The etch step (*Ge)2GeBr2 + HF(g) → (*Ge)GeBr2F + *GeH (HF breaking the Ge-Ge back bond; once the site has reacted with 1 Br2) on Ge(111) with one Br on each top Ge atom (A = 1.25 nm² per surface cell) was studied in r2SCAN+rVV10 (remark: an adsorbed atom starts beneath the surface; includes the strain of a crowded layer; other bonds change too; the saddle covers only a later part of the step), where its Ge-F separation at the saddle point (bond formed in the reaction) equals 1.99 angstrom, its Ge-H separation at the saddle point (bond formed in the reaction) equals 1.66 angstrom, its F-H separation at the saddle point (bond broken in the reaction) equals 1.38 angstrom, its Ge···Ge separation in the transition state, a bond that is broken equals 4.83 angstrom and its lower bound on the imaginary-mode wavenumber of the transition state equals 759 cm^-1.

The etch step (*Ge)2(*SiH)Ge• + CF4(g) → (*Ge)2(*SiH)GeF + CF3(g) (the dangling bond taking F from CF4) on (100)-oriented Si₀.₅Ge₀.₅ with a 2×1 surface whose dimer atoms each carry one H (1.22 nm² slab model) was studied in r2SCAN+rVV10 (remark: one random arrangement of the alloy), where its Ge-F distance at the transition state (a bond that the reaction forms) equals 2.06 Å, its scissile F–C bond length in the transition structure equals 1.78 angstrom and its lower bound for the imaginary wavenumber at the transition state equals 579 cm^-1.